* Tl3AsS3(31-42) slab [R3m, No. 160]: r2SCAN+rVV10 surface energy per unit area 0.3 J m-2
* ScSbO4(110) slab [I4_1md, No. 109]: DFT (r2SCAN) surface energy per unit area 1.3 J m-2
* AuIrLuDy(110) slab [F-43m, No. 216]: DFT (r2SCAN) surface energy per unit area 1.2 J m-2
* ordered Mg0.75Hg0.25(111) slab [Pm-3m, No. 221]: DFT (r2SCAN) surface energy per unit area 0.6 J m-2
* Si2O7(0001) slab [R-3m, No. 166]: DFT (r2SCAN) (remark: perhaps lowered by a distortion) surface energy per unit area 0.6 J m-2
* ZnLaSbO(101) slab [P4/nmm, No. 129]: r2SCAN+rVV10 surface energy per unit area 0.9 J m-2
* Ti2GaN [P63/mmc], (10-12) surface: DFT (r2SCAN) surface energy per unit area 2.1 J m-2
* AlBa3O4F(101) slab [Pnma, No. 62]: DFT (r2SCAN) surface energy per unit area 0.7 J m-2
* Ga2MgGeN4(103) slab [I-42m, No. 121]: DFT (r2SCAN) surface energy per unit area 2.3 J m-2
* AlY2LiB8(102) slab [Amm2, No. 38]: DFT (PBEsol) surface energy per unit area 2.2 J m-2
* ordered Mg0.5Zn0.5Br2(100) slab [Cmcm, No. 63]: DFT (r2SCAN) surface energy per unit area 0.1 J m-2
* Zn2SiSe4 [I-4], (102) surface: r2SCAN+rVV10 surface energy per unit area 0.7 J m-2
* Sn2Zn2AsP3(001) slab [C2, No. 5]: DFT (r2SCAN) surface energy per unit area 0.8 J m-2
* NbTi5Te2(212) slab [P-4m2, No. 115]: r2SCAN+rVV10 surface energy per unit area 1.7 J m-2
* Ti5Sc2Ge2N10(001) slab [P2/m, No. 10]: r2SCAN+rVV10 surface energy per unit area 0.2 J m-2
* RuLa2N3(010) slab [C2/c, No. 15]: r2SCAN+rVV10 surface energy per unit area 1.1 J m-2